Calculated properties

W3Mo2Si10 (I4/mmm), Sb_Si (site 2 of 5), 5% Sb by PBEsol → density of states within about 0.4 eV of the Fermi energy 0.165 states/eV per atom
BaCu2Al (P6_3/mmc), (10-10) face, 11.1 Å film by r2SCAN+SOC (remark: doubtful) → density of states within about 0.2 eV of the Fermi energy 0.448 states/eV per atom
BeTl2SiTe4 (I-42m), (100) face, 4.2 Å film by HISS+SOC → ionisation energy 5.66 eV
In2Ga2P3As (P3m1), (11-20) face, 10.1 Å film by HSE06 → ionisation energy 5.53 eV
PdSi2P3 (Imm2) by HISS → density of states within about 0.4 eV of the Fermi energy 0.085 states/eV per atom
BaAuAgGe2 (I-4m2), neutral Ge vacancy, 25-atom cell, from the pure elements by r2SCAN+SOC (remark: doubtful: it includes the strain energy of another functional's geometry) → formation energy 0.96 eV
Ga4B2As3Sb3 (P3m1) by MACE-MPA-0 (machine-learned potential) → G_VRH 23.22 GPa, VRH Young's modulus 61.72 GPa, elastic modulus C11 80.31 GPa, elastic modulus C12 40.62 GPa, elastic modulus C13 45.31 GPa, elastic modulus C33 133.3 GPa
Ba2Cu2SSe2 (P-1) by r2SCAN (remark: doubtful) → reciprocal of the direction-averaged inverse hole effective mass 0.691 m_e
Ga2Al5P7 (Imm2) by PBEsol → lattice constant a 3.865 angstrom, unit-cell parameter b 27.04 angstrom, cell length c 5.459 angstrom
ZrNiSi2 (Cmcm), Cu_Ni, 1 in 8 by BLYP (remark: doubtful: it includes the strain energy of another functional's geometry) → energy of substitution 1.43 eV
Sr3CaRu2O9 (P2_1/c), Ba_Sr (site 3 of 3), 1 in 12 by PBEsol (remark: not the ground state; doubtful: the moment doesn't fit the electron count, so bands are partly filled on this k-mesh) → density of states within about 0.4 eV of the Fermi energy 0.335 states/eV per atom, near-EF spin polarization 41.03 %, total magnetic moment per cell 17.25 μB, largest local spin magnetic moment μ_spin 1.503 μB
CaNi3Si2 (P6/mmm), Zr_Ca, 1 in 6 by rMS-RPBEl → density of states within about 0.4 eV of the Fermi energy 0.561 states/eV per atom
Ti2WRu (P4/mmm), (110) surface, 6.5 Å film by HSE06 → calculated band-gap energy 0.00 eV
WFePt2 (P4/mmm) by EAM (force field) → elastic modulus C44 69.51 GPa, Poisson's ratio (Voigt–Reuss–Hill average) 0.383, polycrystalline P-wave velocity 3.846 km s⁻¹, transverse sound velocity vt of the polycrystalline aggregate 1.675 km s⁻¹, θD from the mean sound velocity 230.1 K
SnPtO4 (C2/m), two-dimensional crystal, 3 layers by OFR2 → conduction band minimum below the vacuum level 4.97 eV
TiNbVIr, (110) film, about 13 Å thick by SG4 → E_vac − EF 4.37 eV
Ca3Bi3As2PSeS2 (P1) by HSE06 → bulk modulus 53 GPa
TaRhNiCu (I-4m2), (100) face, 7.6 Å film by PBEsol → surface energy σ 2.82 J/m2
Hf3VS4Se4 (Pm), two-dimensional crystal, 1 layer by r2SCAN → E_vac − EF 5.98 eV
Nb4Co5NiAl2 (Amm2) by optB88-vdW (remark: doubtful: it includes the strain energy of another functional's geometry) → E_form -0.32 eV/atom
NbWO4 (I4_1md), neutral V_W, 36-atom cell by TM → density of states within about 0.4 eV of the Fermi energy 0.294 states/eV per atom
HgZn2Te3 (Imm2), (010) surface, 19.7 Å film by SCAN (remark: doubtful: it includes the strain energy of another functional's geometry) → surface energy σ 0.32 J/m2
TiMo5Al2 (R-3m), Zn_Al, 1 in 8 by r2SCAN → density of states within about 0.4 eV of the Fermi energy 1.073 states/eV per atom
BaNbP2O8 (P-3m1) by PBEsol → bulk modulus 72 GPa